DFT results

Formula & Symmetry & Case & Theory & Remark & Energy of substitution [eV] \\
\hline
SnGeO$_{4}$ & Pmmm, #47 & Bi substitutional on Sn (Bi$_\text{Sn}$) (site 2 of 2), 1 in 6 & vdW-DF3-opt2 & doubtful: it includes the strain energy of another functional's geometry & 3.31 \\
Zn$_{3}$Cd$_{2}$S$_{5}$ & C2, #5 & Hg substitutional on Zn (Hg$_\text{Zn}$) (site 2 of 2), 1 in 9 & BEEF-vdW & doubtful: it includes the strain energy of another functional's geometry & 1.73 \\
Zn$_{3}$Sr & C2/m, #12 & Li substitutional on Zn (Li$_\text{Zn}$) (site 3 of 3), 1 in 27 & PET-MAD-S 1.6 (machine-learned potential) & - & 0.11 \\
MnAl2 & Cmcm & Tl substituting for Al (next to 6 Al and 6 Mn), 1 in 24 & HSE06 & not the ground state; doubtful & 1.28 \\
ZnHgTe$_{2}$ & P3m1, #156 & Cl substitutional on Te (Cl$_\text{Te}$) (next to 4 Hg), 1 in 16 & PBEsol & - & 0.12 \\
LaCu4P3 & P4/mmm & O substituting for P (4-fold site), 1 in 12 & WC & doubtful: it includes the strain energy of another functional's geometry & -0.61 \\
Pt$_{2}$LaMg$_{2}$ & I4/mmm, #139 & Au substitutional on Pt (Au$_\text{Pt}$), 1 in 10 & r2SCAN+rVV10 & - & 0.64 \\
Al$_{3}$In$_{2}$Sc$_{3}$N$_{8}$ & P2/m, #10 & Si substitutional on Al (Si$_\text{Al}$) (site 1 of 2), 1 in 6 & r2SCAN & - & 2.71 \\
ZnC2O4 & P21/c & Ga substituting for Zn, 1 in 6 & r2SCAN+D3(BJ)-ATM & - & 1.18 \\
PdYGe$_{2}$ & C2/m, #12 & Ni substitutional on Pd (Ni$_\text{Pd}$), 1 in 8 & r2SCAN+rVV10 & doubtful: it includes the strain energy of another functional's geometry & 0.24 \\
Ni$_{3}$Pt$_{5}$Si$_{8}$ & Pm, #6 & Ru substitutional on Ni (Ru$_\text{Ni}$) (site 1 of 3), 1 in 6 & vdW-DF-C09 & doubtful: it includes the strain energy of another functional's geometry & -0.35 \\
Ni3Sn-type InNi$_{3}$ & - & Ti substitutional on In (Ti$_\text{In}$), 1 in 6 & PET-OMat-S (machine-learned potential) & - & -1.44 \\
BeSb2 & C2/c & As substituting for Sb (site 2 of 5), 1 in 32 & r2SCAN+D3(BJ)-ATM & - & -0.20 \\
L12-ordered PtFe$_{3}$ & - & Mg substitutional on Pt (Mg$_\text{Pt}$), 1 in 8 & HSE06 & doubtful: it includes the strain energy of another functional's geometry & 1.07 \\
Ag$_{3}$PS$_{4}$ & Pmn2$_{1}$, #31 & Nb substitutional on Ag (Nb$_\text{Ag}$) (site 1 of 2), 1 in 12 & PBEsol & - & 0.33 \\
C11b AlCr$_{2}$ & I4/mmm, #139 & Ir substitutional on Al (Ir$_\text{Al}$), 1 in 9 & r2SCAN-L & - & 0.44 \\
CaCu3 & R-3m & Cd substituting for Ca, 1 in 8 & r2SCAN & - & 1.22 \\
Sn3GeSe4 & Pm & Te substituting for Se (site 1 of 4), 1 in 16 & r2SCAN+rVV10 & - & 0.39 \\
GaPd$_{2}$Y$_{3}$ & P4/mmm, #123 & La substitutional on Y (La$_\text{Y}$) (8-fold site), 1 in 12 & GAM & doubtful: it includes the strain energy of another functional's geometry & 0.26 \\
AlGaTa$_{4}$C$_{2}$ & P-6m2, #187 & B substitutional on C (B$_\text{C}$), 1 in 8 & PBEsol & - & 0.20 \\
LaCs$_{3}$I$_{6}$ & P4$_{2}$/m, #84 & K substitutional on Cs (K$_\text{Cs}$) (next to 2 Cs and 8 I), 1 in 12 & HSE06 & - & 0.33 \\
AgPt$_{4}$La & F-43m, #216 & Ni substitutional on Pt (Ni$_\text{Pt}$), 1 in 16 & MACE-MPA-0 (machine-learned potential) & - & 0.57 \\
InPt$_{5}$ & P-62m, #189 & Zn substitutional on Pt (Zn$_\text{Pt}$) (next to 2 In and 10 Pt), 1 in 30 & PBEsol & - & -0.86 \\
wurtzite GaP & P63mc & Cu substituting for Ga, 1 in 18 & BEEF-vdW & doubtful & 1.86 \\
Pt$_{3}$Ru$_{2}$ & R-3m, #166 & Pd substitutional on Pt (Pd$_\text{Pt}$) (next to 12 Pt), 1 in 21 & r2SCAN & - & -0.10 \\
In$_{4}$Se$_{3}$S & R3m, #160 & Sn substitutional on In (Sn$_\text{In}$) (site 1 of 4), 1 in 16 & HSE06+D3(BJ) & doubtful: it includes the strain energy of another functional's geometry & 1.55 \\
AlCoMn$_{2}$ & F-43m, #216 & Zr substitutional on Mn (Zr$_\text{Mn}$) (next to 4 Co and 4 Mn), 1 in 16 & r2SCAN+rVV10 & doubtful: it includes the strain energy of another functional's geometry & -0.17 \\
Ga$_{5}$In$_{3}$P$_{2}$Sb$_{6}$ & Pmm2, #25 & S substitutional on P (S$_\text{P}$) (next to 2 Ga and 2 In), 1 in 4 & PET-OMAD-S (machine-learned potential) & - & -0.37 \\
CaVB4 & P6/mmm & Nb substituting for V, 1 in 4 & PBEsol & - & -0.27 \\
Cd8SeTe7 & P3m1 & As substituting for Se, 1 in 4 & r2SCAN+D4 & doubtful: it includes the strain energy of another functional's geometry & 2.07 \\
Al$_{2}$In$_{5}$Sb$_{7}$ & Imm2, #44 & Sn substitutional on Sb (Sn$_\text{Sb}$) (site 3 of 4), 1 in 14 & PBEsol & - & 0.68 \\
L12 MnNi3 & Pm-3m & Mo substituting for Ni, 1 in 24 & MACE-MPA-0 (machine-learned potential) & - & 0.72 \\